First-principles data

At the r²SCAN level, Pd8Ni3Pt (space group P1) (-1.6% uniaxial strain along [100]) shows a density of states within about 0.4 eV of the Fermi level of 0.965 states/eV per atom, a spin polarisation near the Fermi level of -44.66 %, a largest spin moment on one atom of 1.199 μB, an energy relative to the unstrained cell of 1.734 meV/atom and a uniaxial stress, positive in tension of -2.354 GPa.

According to rVV10, triclinic C2H7N3O2 (space group P-1, no. 2) ((010) plane strained biaxially by +2.4%, remaining dimensions unchanged) has a mean electron effective mass of 3.65 electron masses.

According to HSE06, tetragonal CsMnSb (space group P4/nmm, no. 129) has a mean electron effective mass of 0.43 electron masses.

According to GFN1-xTB (tight binding), orthorhombic SnSi4C3Ge2 (space group Imm2, no. 44) (biaxial ε_∥ = -0.5%, (100) plane) has a calculated band gap of 0.00 eV.